When an O atom (neighbours Ga at 1.85 Å (which has 4 O), Zn at 1.95 Å (4 O), In at 2.01 Å (5 O)) in amorphous InGaZnO4 of low density (5.24 g/cm³) (defect-free, quenched sample 6) is calculated with r²SCAN ΔSCF (remark: not checked against measurements; a learned potential made the glass), the O 1s core-level binding energy shift relative to the O average in the defect-free film is -0.49 eV.
We ran r²SCAN ΔSCF on an O vacancy defect in alpha-quartz silicon dioxide (charge 0, atom: O with 2 Si at 1.61 Å, 3.5 Å from the defect) (remark: such values missed their lab check) and found that its O 1s BE shift vs. pristine crystal is -0.10 eV, its initial-state contribution to the O 1s core-level shift relative to the perfect crystal is -0.10 eV and its final-state term of the O 1s CLS (referenced to the defect-free bulk) is 0.00 eV.
We ran r²SCAN ΔSCF on an O atom (of a hydroxyl; neighbours In at 2.17 Å (which has 5 O), In at 2.32 Å (6 O), In at 2.43 Å (5 O); H at 0.977 Å; 0.98 Å from the defect) at an O vacancy holding two H (charge +2; as one H on metal and a hydroxyl; the missing O was bonded to 3 In; nearest metals In at 2.1 Å, In at 2.5 Å, Zn at 2.8 Å, In at 2.9 Å and Zn at 3.4 Å) in non-crystalline In–Ga–Zn oxide with [In]:[Ga]:[Zn] = 4:2:3 (remark: a learned potential made the glass; without the cell's charged background, about 0.2 eV higher per unit of positive charge) and found that its O 1s core-level binding energy shift relative to the O average in the defect-free film is 1.58 eV.
We ran PBEsol ΔSCF on HSE06 geometries on an O atom (bonded to 2 Si at 1.60 Å with an angle of 134°; 3.0 Å from the defect's centre; 5.2 Å into the amorphous SiO2 from the interface) at interstitial H (charge -1; 6.0 Å into the amorphous SiO2 from the interface) in a stack of SiO2 on Si(111) (remark: atoms' shifts narrowly missed their lab check; one small model of the interface) and found that its O 1s binding energy shift relative to the average inside the defect-free amorphous SiO₂ is -0.79 eV, its initial-state contribution to the O 1s core-level shift relative to the mean line position inside defect-free amorphous SiO₂ is -0.76 eV and its screening contribution to the O 1s binding-energy shift with respect to the average inside the a-SiO₂ without the defect is -0.03 eV.
We ran r²SCAN ΔSCF on an O atom (neighbours Zn at 1.91 Å (which has 4 O), In at 2.14 Å (5 O), In at 2.21 Å (6 O), Zn at 2.24 Å (5 O)) in non-crystalline In–Ga–Zn oxide with [In]:[Ga]:[Zn] = 2:1:2 (defect-free, quenched sample 2) (remark: not checked against measurements; a learned potential made the glass) and found that its O 1s core-level binding energy shift relative to the O average in the defect-free film is -0.45 eV.
When an O atom (bonded to C and Si) of intact adsorbed Si(OEt)4 on NiAl(110) (clean surface) (coverage 1.08 per nm²) is calculated with RPBE ΔSCF on r²SCAN+rVV10 geometries (remark: not checked against measurements; partly dissociated, with a bond stretched by over 18%; the hole is probably overscreened in this small cell), the core-level O 1s binding-energy shift (relative to O bonded to C and Si in gaseous Si(OEt)4, after adding the adsorbate-free surface's work function) is -0.70 eV.